Computed values

Task: estimate the HSE12s result for Cr substituting for Ti (15-fold site) in Ti5Si3 (space group P63/mcm) (1 in 20) (remark: doubtful).
Answer: net spin moment of the cell 2.643 μB

Q: What does HISS give for LaScO3 (11-20) (space group P-6m2) (t_film = 8.9 Å)?
A: The ionization energy is 6.1 eV.

Q: What does PBEsol+D3(BJ) give for Sn substituting for Se (Sn_Se) in stannite Cu2CdGeSe4 (1 out of 16) (remark: doubtful: it includes the strain energy of another functional's geometry)?
A: The substitution energy is 1.8 eV.

Q: What does DFT-PBEsol give for Ba3Al2Sn2 (100) (space group Immm) (t_film = 11.4 Å)?
A: The density of states within about 0.2 eV of the Fermi level is 1.013 states/eV per atom.

Task: estimate the r²SCAN0 result for a neutral Se-on-Ga antisite defect (Se_Ga) (site 4 of 4) in Ga4Se3S (space group C2/m) (simulation box of 32 atoms).
Answer: theoretical gap between filled and empty levels 1.806 eV, net spin moment of the cell 1 μB and largest spin moment on one atom 0.388 μB

Q: What does hybrid DFT (HSE06) give for Sr2CuP2O8 (001) (space group C2/m) (t_film = 12.6 Å) (remark: not the ground state)?
A: The electron affinity is 3.4 eV.

Q: What does r²SCAN+SOC give for Sc4InGaN2 (11-20) (space group P-6m2) (t_film = 8.0 Å) (remark: doubtful: it includes the strain energy of another functional's geometry)?
A: The surface energy is 1.5 J/m2.

Task: estimate the AM05 result for GeTiO4 (space group Pmmm) (remark: doubtful: it includes the strain energy of another functional's geometry).
Answer: formation energy -2.4 eV/atom

Task: estimate the hybrid DFT (HSE06) result for a neutral native Sn interstitial (Sn_i) in Mg2PbSnS4 (space group P2/m) (relative to the pure elements, supercell of 32 atoms).
Answer: formation energy 3.0 eV

Task: estimate the PET-OMat-S (machine-learned potential) result for Ti4Mo3 (space group C2/m).
Answer: volume 16 Å³/atom

Task: estimate the MACE-MPA-0 (machine-learned potential) result for Ta8VMo (space group Cm).
Answer: transverse speed of sound in a polycrystal 1.767 km/s and elastic Debye temperature 229.2 K

Task: estimate the rVV10 result for Sn substituting for Bi (Sn_Bi) in SrBi2O4 (space group R-3m) (1 out of 8) (remark: doubtful: the moment doesn't fit the electron count, so bands are partly filled on this k-mesh).
Answer: net spin moment of the cell 0.556 μB and largest spin moment on one atom 0.025 μB

Task: estimate the DFT (r2SCAN) result for Ti substituting for Ge (Ti_Ge) in Mg2GeO4 (space group Imma) (1 out of 4).
Answer: theoretical widest gap near the Fermi level 3.252 eV and theoretical gap between filled and empty levels 3.252 eV
In the lab, Mg2GeO4 (spinel, Fd-3m) shows an optical gap of 5.1 eV (film, spectroscopic ellipsometry).

Task: estimate the OFR2 result for a neutral Ir vacancy in IrPt7 (space group Fm-3m) (32-atom cell).
Answer: density of states within about 0.4 eV of the Fermi level 1.545 states/eV per atom

Task: estimate the LAK result for MoWNi4Si6 (space group Pm) (remark: doubtful: it includes the strain energy of another functional's geometry).
Answer: formation energy -0.3 eV/atom

Q: What does DFT-PBEsol give for HfCrRuAl (110) (space group F-43m) (t_film = 15.4 Å)?
A: The net magnetic moment is 0.8 μB/atom.

Q: What does rev-vdW-DF2 give for Mo5Se9Te (space group Cm) (remark: doubtful)?
A: The mean electron effective mass is 0.60 m_e.

Q: What does SG4 give for alpha-UB2C (remark: doubtful: it includes the strain energy of another functional's geometry)?
A: The formation energy is -0.4 eV/atom.

Task: estimate the DFT-PBEsol result for a neutral missing Ce atom (V_Ce) in CeNiGa6 (space group P4/mmm) (simulation box of 32 atoms).
Answer: mean outward shift of the defect site's first shell of neighbours -0.031 Å and largest shift of a host atom 0.161 Å

Task: estimate the HSE06+D3(BJ) result for Sn3S2SeTe3 (space group R3) (remark: doubtful: it includes the strain energy of another functional's geometry).
Answer: formation energy -0.3 eV/atom

Task: estimate the SOGGA result for Pb substituting for Ga (Pb_Ga) in Zr4GaGe7 (space group C2) (1 out of 4).
Answer: density of states within about 0.4 eV of the Fermi level 0.241 states/eV per atom

Q: What does r²SCAN+SOC give for a neutral Mo-on-Nb antisite defect (Mo_Nb) in Nb3Mo3PtAl (space group R3) (simulation box of 32 atoms)?
A: The density of states within about 0.4 eV of the Fermi level is 0.985 states/eV per atom.

Task: estimate the DFT (r2SCAN) result for Ta2NbCo9 (0001) (space group R-3m) (t_film = 12.3 Å).
Answer: surface energy 2.3 J/m2

Q: What does DFT-PBEsol give for a neutral Pd-on-Sc antisite defect (Pd_Sc) in Mg2Sc2Pd (space group I4/mmm) (relative to the pure elements, supercell of 25 atoms)?
A: The formation energy is -0.6 eV.

Q: What does MGGAC give for the (010) surface of Sn3Si6C (space group Imm2) (5.9 Å film)?
A: The density of states within about 0.2 eV of the Fermi level is 0.218 states/eV per atom.

Q: What does HISS give for a neutral native Pd interstitial (Pd_i) in BaPdBiSb (space group P2_1/m) (simulation box of 32 atoms)?
A: The density of states within about 0.4 eV of the Fermi level is 0.304 states/eV per atom.

Q: What does hybrid DFT (HSE06) give for Hf3Si (111) (space group Pm-3m) (t_film = 9.7 Å) (remark: doubtful: it includes the strain energy of another functional's geometry)?
A: The surface energy is 1.7 J/m2.

Task: estimate the hybrid DFT (HSE06) result for TaW2B4 (010) (space group Immm) (t_film = 8.0 Å) (remark: doubtful: it includes the strain energy of another functional's geometry).
Answer: surface energy 3.6 J/m2

Task: estimate the SevenNet-l3i5 (machine-learned potential) result for Cu substituting for Si (Cu_Si) in CdSiP2 chalcopyrite (1 out of 10).
Answer: substitution energy 1.4 eV

Task: estimate the r²SCAN+D3(BJ) result for a neutral missing K atom (V_K) in KTiS2 (space group R3m) (simulation box of 28 atoms).
Answer: density of states within about 0.4 eV of the Fermi level 0.633 states/eV per atom

Task: estimate the EAM (force field) result for Pd4Ag5 (space group I4/mmm).
Answer: shear modulus (Hill average) 38.07 GPa, Young's modulus (Hill average) 104.6 GPa, elastic constant C11 201.6 GPa, elastic constant C12 87.71 GPa, elastic constant C13 123.7 GPa and elastic constant C33 166.0 GPa

Task: estimate the DFT (LDA) result for Fe6Ge2P (space group P-62m).
Answer: density of states within about 0.4 eV of the Fermi level 0.838 states/eV per atom, spin polarisation near the Fermi level -77.99 % and largest spin moment on one atom 2.346 μB